Calculated properties

wurtzite Al0.75Sc0.25N co-doped with Ca on 2.08% of cation sites and O on 2.08% of anion sites, σ = 0, Al35Sc12CaN47O SQS (one configuration), lowest path found for P reversal of 48 f.u., no constraint on the path / HSE06 on r2SCAN+rVV10 geometries / computed band gap E_g (at the transition state): 3.79 eV
clean Si(100)-p(2×2) surface with asymmetric dimers, Cl atom (bonded to Mo) of intact adsorbed MoO2Cl2, adsorption density 0.85 nm⁻² / r2SCAN+rVV10 (remark: at best metastable, as a reacted form is lower) / bonded Cl–Mo distance: 2.25 Å / height along the surface normal, measured from the adsorbate-free slab's topmost heavy atom: 3.7 Å
the reaction Si2Cl6* → 2 SiCl3* on Si-terminated C54-TiSi2(111) precovered with 3.3 (Cp) per nm², 1.82 nm² cell / rev-vdW-DF2 (remark: this method missed its lab check on clean surfaces' barriers; only an estimate, as no saddle converged; the clean surface's cell may differ in width; the clean surface's value is doubtful; it binds differently on the clean surface) / change in transition-state energy from the clean surface, with both energies relative to the gas: 1.35 eV
WS2 (6 layers, AbA CaC AbA CaC AbA BcB), stacking order: bottom → top, anions: uppercase / HSE06 on r2SCAN+rVV10 geometries (remark: not checked against measurements) / VB edge position at Γ relative to E_vac on the upper side: -5.573 eV / contribution of layer 1 from the bottom to the valence band maximum: 3 % / contribution of layer 2 from the bottom to the valence band maximum: 14 % / contribution of layer 3 from the bottom to the valence band maximum: 28 % / contribution of layer 4 from the bottom to the valence band maximum: 29 % / contribution of layer 5 from the bottom to the valence band maximum: 21 %